Computed values

surface reaction CH₃CH(CH₂)NCCH₃_ads → CH₃C(CH₂)NCCH₃_ads + H_ads on CoSi₂(110), Co/Si termination by harmonic transition-state theory on optB88-vdW//rev-vdW-DF2 (remark: the same calculation in rev-vdW-DF2 missed its lab check on barriers) → lg(k_fwd/s⁻¹) at 200 °C 3.7, lg(k_fwd/s⁻¹) at 300 °C 5.3, lg(k_fwd/s⁻¹) at 400 °C 6.3
reaction Ni(Cp)* + H* → Ni* + CpH* on Al-terminated NiAl(100) by harmonic transition-state theory on r²SCAN+rVV10//rev-vdW-DF2 (remark: the same calculation in rev-vdW-DF2 missed its lab check on barriers; the saddle is only one stage's, and another may be higher; DFT didn't follow the whole path) → common logarithm of the rate constant of the forward reaction in s⁻¹ per site, at 200 °C and unit coverages -10.1, common logarithm of the rate constant of the forward reaction in s⁻¹ per site, at 300 °C and unit coverages -6.6, common logarithm of the rate constant of the forward reaction in s⁻¹ per site, at 400 °C and unit coverages -4.0, base-10 logarithm of the per-site reverse rate constant in s⁻¹ at 300 °C and unit coverages 0.1
surface reaction MoOBr₂_ads → MoOBr_ads + Br_ads on tetragonal MoSi₂(110) terminated by both Mo and Si atoms by harmonic transition-state theory on optB88-vdW//rev-vdW-DF2 (remark: the same calculation in rev-vdW-DF2 missed its lab check on barriers) → lg(k_fwd/s⁻¹) at 200 °C 4.9, lg(k_fwd/s⁻¹) at 300 °C 6.4, lg(k_fwd/s⁻¹) at 400 °C 7.4, base-10 logarithm of the per-site reverse rate constant in s⁻¹ at 300 °C and unit coverages 7.1
reaction RhCl(CO)2* → RhCl(CO)* + CO* on Si-terminated MnP-type RhSi(011) (axes b < a < c) precovered with 7.6 I per nm², 1.58 nm² surface supercell by harmonic transition-state theory on r²SCAN+rVV10//rev-vdW-DF2 (remark: the same calculation in rev-vdW-DF2 missed its lab check on clean surfaces' barriers; the layer rearranges into a higher form than its reference, and a lower one may exist; may be too fast, as any rise to the separated fragments isn't counted) → lg(k_fwd/s⁻¹) at 200 °C -4.3, lg(k_fwd/s⁻¹) at 300 °C -1.7, lg(k_fwd/s⁻¹) at 400 °C 0.2, log10(sr) at 300 °C, with sr the reactive sticking coefficient without blocking by the layer -7.1
splitting of adsorbed CO into carbon and oxygen adatoms on the (211) surface of iridium precovered with 9.1 CO per square nanometer, 1.09 nm² surface supercell by harmonic transition-state theory on r²SCAN+rVV10//rev-vdW-DF2 (remark: the same calculation in rev-vdW-DF2 missed its lab check on clean surfaces' barriers) → lg(k_fwd/s⁻¹) at 200 °C -17.0, lg(k_fwd/s⁻¹) at 300 °C -11.8, lg(k_fwd/s⁻¹) at 400 °C -8.2, base-10 logarithm of the per-site reverse rate constant in s⁻¹ at 300 °C and unit coverages 2.6, log10(sr) at 300 °C, with sr the reactive sticking coefficient without blocking by the layer -12.4
conversion of adsorbed CH₃CH₂I to adsorbed CH₂CH₂I plus adsorbed hydrogen on Ru(0001) covered beforehand by 2.9 TMM per nm², 1.02 nm² cell, tmm: trimethylenemethane by harmonic transition-state theory on r²SCAN+rVV10//rev-vdW-DF2 (remark: the same calculation in rev-vdW-DF2 missed its lab check on clean surfaces' barriers; further bonds break past the saddle) → lg(k_fwd/s⁻¹) at 200 °C 5.8, lg(k_fwd/s⁻¹) at 300 °C 6.8, lg(k_fwd/s⁻¹) at 400 °C 7.6, log10(sr) at 300 °C, with sr the reactive sticking coefficient without blocking by the layer -6.2
reaction Si2H6* → 2 SiH3* on Ru/Si-terminated CsCl-type RuSi(110) precovered with 2.1 tmm per nm², 0.97 nm² cell, tmm: trimethylenemethane by harmonic transition-state theory on rev-vdW-DF2 (remark: this method missed its lab check on clean surfaces' barriers; an adsorbate has partly split; it may split as it lands) → lg(k_fwd/s⁻¹) at 200 °C 4.2, lg(k_fwd/s⁻¹) at 300 °C 5.8, lg(k_fwd/s⁻¹) at 400 °C 7.0
reaction RhCp(CO)* → Rh(Cp)* + CO* on Rh(100) by harmonic transition-state theory on RPBE//rev-vdW-DF2 (remark: a ligand is bound by another atom than usual; an adsorbate's ring lies on the surface, and has nearly left its metal) → lg(k_fwd/s⁻¹) at 200 °C 12.7, lg(k_fwd/s⁻¹) at 300 °C 12.7, lg(k_fwd/s⁻¹) at 400 °C 12.8